amorphous Ga2O3, Ga atom (bonded to 5 O; 3.77 Å from the defect) at an O vacancy holding one H (charge -1; as H on metal; the missing O was bonded to 3 Ga; nearest metals Ga at 1.7 Å, Ga at 1.9 Å, Ga at 2.1 Å, Ga at 3.1 Å and Ga at 3.3 Å); LAK on r2SCAN geometries (remark: such values missed their lab check; a learned potential made the glass; metals trap two of the electrons; includes a lasting rearrangement of the glass; the sign means little, as η is near 1); ⁷¹Ga QCC (C_Q): 31.2 MHz
amorphous Ga-Zn mixed oxide with a molar Ga-to-Zn ratio of 2:1, Ga atom (bonded to 4 O; 3.50 Å from the defect) at interstitial H (charge -1; as a hydroxyl; nearest metals Ga at 2.5 Å, Zn at 2.5 Å, Zn at 2.5 Å, Ga at 3.0 Å and Ga at 3.0 Å); HSE06 on r2SCAN geometries (remark: such values missed their lab check; a learned potential made the glass; metals trap two of the electrons; includes a lasting rearrangement of the glass); ⁷¹Ga QCC (C_Q): -12.9 MHz
amorphous mixed oxide of indium, gallium and zinc in the atomic proportions 1:4:1, Ga atom (bonded to 3 O and 1 H; to 4 O without the defect; 1.77 Å from the defect) at an O vacancy holding one H (charge +1; as H on metal; the missing O was bonded to 3 Ga; nearest metals Ga at 1.8 Å, Ga at 2.0 Å, Ga at 2.5 Å, Ga at 3.4 Å and In at 3.6 Å); HSE06 on r2SCAN geometries (remark: such values missed their lab check; a learned potential made the glass); ⁷¹Ga QCC (C_Q): 28.5 MHz
amorphous In-Ga oxide (In:Ga = 1:5), Ga atom (bonded to 4 O; 3.00 Å from the defect) at interstitial H (charge -1; as H on metal; nearest metals Ga at 1.5 Å, Ga at 3.0 Å, Ga at 3.0 Å, Ga at 3.2 Å and Ga at 3.3 Å); LAK on r2SCAN geometries (remark: such values missed their lab check; a learned potential made the glass; usually not the lowest form at this charge; the sign means little, as η is near 1); ⁷¹Ga QCC (C_Q): 14.6 MHz
amorphous In-Ga mixed oxide with a molar In-to-Ga ratio of 1:2, Ga atom (bonded to 4 O at 1.81 to 1.92 Å) (the higher in coupling of 2 such), quenched sample no. 6, free of defects; r²SCAN (remark: such values missed their lab check; a learned potential made the glass); ⁷¹Ga QCC (C_Q): 19.9 MHz; electric field gradient asymmetry parameter: 0.83
amorphous In-Ga-Zn oxide (In:Ga:Zn = 2:3:1), Ga atom (bonded to 4 O; 2.85 Å from the defect) at an O vacancy holding one H (charge +1; as H on metal; the missing O was bonded to 2 In and 1 Ga; nearest metals Ga at 1.9 Å, In at 1.9 Å, In at 2.5 Å, Ga at 2.9 Å and Zn at 3.0 Å); HSE06 on r2SCAN geometries (remark: such values missed their lab check; a learned potential made the glass); ⁷¹Ga QCC (C_Q): 6.4 MHz
amorphous Ga-Zn mixed oxide with a molar Ga-to-Zn ratio of 1:5, Ga atom (bonded to 4 O; 3.60 Å from the defect) at an O vacancy with one H 2.3 Å away (charge -1; as H on metal; the missing O was bonded to 2 Ga and 1 Zn; the metals nearest to the vacant site are Ga at 1.6 Å, Ga at 1.8 Å, Zn at 2.5 Å, Zn at 2.9 Å and Zn at 3.3 Å); HSE06 on r2SCAN geometries (remark: such values missed their lab check; a learned potential made the glass; metals trap two of the electrons, and in HSE06 such forms are almost never as stable as charge +1); ⁷¹Ga QCC (C_Q): -16.0 MHz
amorphous Ga-Zn mixed oxide with a molar Ga-to-Zn ratio of 5:1, Ga atom (bonded to 4 O; to 5 O without the defect; 2.21 Å from the defect) at an O vacancy (charge 0; the missing O was bonded to 3 Ga; nearest metals Ga at 1.5 Å, Ga at 1.6 Å, Ga at 2.2 Å, Ga at 3.1 Å and Zn at 3.5 Å); r²SCAN (remark: such values missed their lab check; a learned potential made the glass); ⁷¹Ga QCC (C_Q): -24.8 MHz; electric field gradient asymmetry parameter: 0.52